At the DFT-r2SCAN level, a silicon-on-antimony substitution (Si<sub>Sb</sub>) (3-fold site) in stibnite Sb<sub>2</sub>S<sub>3</sub> (space group Pnma) (1 of 16 replaced) shows a net magnetic moment of the simulation cell (spin only) of 1 μB and a maximum local spin moment of 0.262 μB.
According to BEEF-vdW, Ti substituting for As (3-fold site) in As2Se3 (space group C2/m) (1 in 12) (remark: doubtful) has a net magnetic moment of the simulation cell (spin only) of 0.499 μB and a maximum local spin moment of 0.243 μB.
According to DFT-r2SCAN, a zinc-on-manganese substitution (Zn<sub>Mn</sub>) in Mn<sub>2</sub>VPO<sub>7</sub> (space group Cm) (1 of 8 replaced) has a net magnetic moment of the simulation cell (spin only) of 35 μB and a maximum local spin moment of 4.196 μB.
According to mBEEF, a scandium-on-silver substitution (Sc<sub>Ag</sub>) in chalcopyrite AgAlS<sub>2</sub> (1 of 8 replaced) has a net magnetic moment of the simulation cell (spin only) of 1.923 μB and a maximum local spin moment of 1.013 μB.
According to vdW-DF-C09, a titanium-on-magnesium substitution (Ti<sub>Mg</sub>) in post-perovskite MgGeO<sub>3</sub> (1 of 6 replaced) (remark: doubtful: the moment doesn't fit the electron count, so bands are partly filled on this k-mesh) has a net magnetic moment of the simulation cell (spin only) of 1.625 μB and a maximum local spin moment of 1.286 μB.
At the DFT-PBEsol level, a neutral missing francium atom (v<sub>Fr</sub>) (12-fold site) in Fr<sub>3</sub>IrF<sub>6</sub> (space group Fm-3m) (40-atom supercell) shows a net magnetic moment of the simulation cell (spin only) of 1 μB and a maximum local spin moment of 0.153 μB.
At the DFT-r2SCAN level, a neutral missing indium atom (v<sub>In</sub>) (site 2 of 4) in In<sub>4</sub>Ga<sub>2</sub>P<sub>5</sub>As (space group Pm) (24-atom supercell) (remark: doubtful: the moment doesn't fit the electron count, so bands are partly filled on this k-mesh) shows a net magnetic moment of the simulation cell (spin only) of 0.762 μB and a maximum local spin moment of 0.172 μB.
According to DFT-PBEsol, a neutral missing germanium atom (v<sub>Ge</sub>) (site 9 of 14) in SnGe<sub>14</sub>Si (space group R3m) (48-atom supercell) (remark: doubtful) has a net magnetic moment of the simulation cell (spin only) of 0.311 μB and a maximum local spin moment of 0.037 μB.
According to r2SCAN+rVV10, a neutral missing rubidium atom (v<sub>Rb</sub>) (12-fold site) in Rb<sub>5</sub>H<sub>3</sub>Cl<sub>2</sub> (space group C2/m) (30-atom supercell) has a net magnetic moment of the simulation cell (spin only) of 1 μB and a maximum local spin moment of 0.087 μB.
According to DFT-HSE06, N substituting for O (3-fold site) in Rb2H2SeO2Cl4 (space group Cmc21) (1 in 8) has a net magnetic moment of the simulation cell (spin only) of 1 μB.
At the DFT-r2SCAN level, Pb substituting for Sn in Ag2FeSnSe4 (space group Pmn21) (1 in 4) shows a net magnetic moment of the simulation cell (spin only) of 0.003 μB and a maximum local spin moment of 3.491 μB.
According to r2SCAN+rVV10, a manganese-on-niobium substitution (Mn<sub>Nb</sub>) in NbAs<sub>2</sub> (space group C2/m) (1 of 16 replaced) (remark: doubtful: the moment doesn't fit the electron count, so bands are partly filled on this k-mesh) has a net magnetic moment of the simulation cell (spin only) of 2.404 μB and a maximum local spin moment of 3.345 μB.
At the optB88-vdW level, As substituting for S in Ga2S2Te (space group I41md) (1 in 12) (remark: doubtful) shows a net magnetic moment of the simulation cell (spin only) of 0.333 μB and a maximum local spin moment of 0.060 μB.
According to HLE16, an antimony-on-tellurium substitution (Sb<sub>Te</sub>) (site 1 of 4) in In<sub>8</sub>Te<sub>4</sub>Se<sub>3</sub>S (space group P3m1) (1 of 12 replaced) (remark: doubtful: the moment doesn't fit the electron count, so bands are partly filled on this k-mesh) has a net magnetic moment of the simulation cell (spin only) of 0.640 μB and a maximum local spin moment of 0.065 μB.
According to DFT-PBEsol, a neutral O interstitial in Cs3SO4F (space group P-43m) (36-atom cell) has a net magnetic moment of the simulation cell (spin only) of 2 μB.
According to r2SCAN+D3(BJ), a neutral Al-on-Sb antisite (site 1 of 2) in Al2PSb (space group R3m) (72-atom cell) (remark: doubtful) has a net magnetic moment of the simulation cell (spin only) of 0.500 μB and a maximum local spin moment of 0.078 μB.
At the DFT-PBEsol level, a chromium-on-silicon substitution (Cr<sub>Si</sub>) (site 5 of 5) in 15R-SiC (space group R3m) (1 of 35 replaced) shows a net magnetic moment of the simulation cell (spin only) of 2 μB and a maximum local spin moment of 1.670 μB.
At the DFT-r2SCAN level, an antimony-on-selenium substitution (Sb<sub>Se</sub>) (next to 1 La, 3 Na and 2 Y) in Na<sub>2</sub>LaYSe<sub>4</sub> (space group P2/m) (1 of 16 replaced) shows a net magnetic moment of the simulation cell (spin only) of 1 μB and a maximum local spin moment of 0.480 μB.
According to DFT-PBEsol, a bismuth-on-selenium substitution (Bi<sub>Se</sub>) in Ba<sub>3</sub>In<sub>2</sub>O<sub>5</sub>Se (space group P4/mmm) (1 of 4 replaced) (remark: doubtful) has a net magnetic moment of the simulation cell (spin only) of 0.259 μB and a maximum local spin moment of 0.139 μB.
At the PBEsol+U level, a zinc-on-vanadium substitution (Zn<sub>V</sub>) in TaVO<sub>5</sub> (space group Pnma) (1 of 4 replaced) (remark: doubtful: the moment doesn't fit the electron count, so bands are partly filled on this k-mesh) shows a net magnetic moment of the simulation cell (spin only) of 2.509 μB and a maximum local spin moment of 1.018 μB.
According to r2SCAN+rVV10, a chromium-on-nickel substitution (Cr<sub>Ni</sub>) (site 1 of 3) in Mg<sub>3</sub>Ni<sub>5</sub>O<sub>8</sub> (space group R-3m) (1 of 10 replaced) (remark: not the ground state) has a net magnetic moment of the simulation cell (spin only) of 20 μB and a maximum local spin moment of 2.610 μB.
According to DFT-PBEsol, a neutral missing titanium atom (v<sub>Ti</sub>) in SrCaTi<sub>2</sub>O<sub>6</sub> (space group I-42m) (40-atom supercell) has a net magnetic moment of the simulation cell (spin only) of 3.997 μB and a maximum local spin moment of 0.362 μB.
At the DFT (LDA) level, a neutral F vacancy in LiF2H (space group R-3m) (32-atom cell) shows a net magnetic moment of the simulation cell (spin only) of 1 μB and a maximum local spin moment of 0.199 μB.
At the DFT-PBEsol level, an iron-on-manganese substitution (Fe<sub>Mn</sub>) (site 1 of 2) in Cs<sub>2</sub>Mn<sub>3</sub>Se<sub>4</sub> (space group Ibam) (1 of 12 replaced) (remark: not the ground state; doubtful: it relaxed to a cell whose proportions differ from the given one's by over 8%) shows a net magnetic moment of the simulation cell (spin only) of 57.77 μB and a maximum local spin moment of 4.296 μB.
According to r2SCAN+rVV10, a neutral missing sodium atom (v<sub>Na</sub>) (site 1 of 2) in Na<sub>2</sub>MnSnSe<sub>4</sub> (space group I-4) (32-atom supercell) has a net magnetic moment of the simulation cell (spin only) of 1 μB and a maximum local spin moment of 4.443 μB.
According to AM05, a neutral Zn-on-Te antisite (site 3 of 3) in MgZn3SeTe3 (space group R3m) (32-atom cell) has a net magnetic moment of the simulation cell (spin only) of 0.000 μB and a maximum local spin moment of 0.000 μB.
According to rVV10, a phosphorus-on-oxygen substitution (P<sub>O</sub>) in MoOCl<sub>4</sub> (space group I4) (1 of 4 replaced) has a net magnetic moment of the simulation cell (spin only) of 1 μB and a maximum local spin moment of 0.244 μB.
At the DFT-HSE06 level, a cobalt-on-iron substitution (Co<sub>Fe</sub>) (site 2 of 2) in beta-FeSi<sub>2</sub> (1 of 8 replaced) shows a net magnetic moment of the simulation cell (spin only) of 1 μB.
At the DFT-PBEsol level, an arsenic-on-sulfur substitution (As<sub>S</sub>) (site 5 of 5) in MgZn<sub>5</sub>S<sub>5</sub>Te (space group P3m1) (1 of 15 replaced) (remark: doubtful) shows a net magnetic moment of the simulation cell (spin only) of 0.499 μB and a maximum local spin moment of 0.058 μB.
At the PBEsol+D3(BJ) level, a neutral As vacancy in Cs2AsTe3 (space group P21/c) (24-atom cell) shows a net magnetic moment of the simulation cell (spin only) of 1 μB and a maximum local spin moment of 0.246 μB.
At the DFT-PBEsol level, a zinc-on-gallium substitution (Zn<sub>Ga</sub>) in GaNbO<sub>4</sub> (space group I-4) (1 of 4 replaced) shows a net magnetic moment of the simulation cell (spin only) of 1 μB and a maximum local spin moment of 0.095 μB.
At the vdW-DF-cx level, neutral interstitial lithium (Li<sub>i</sub>) in RuGaF<sub>6</sub> (space group R-3) (32-atom supercell) shows a net magnetic moment of the simulation cell (spin only) of 3 μB and a maximum local spin moment of 0.632 μB.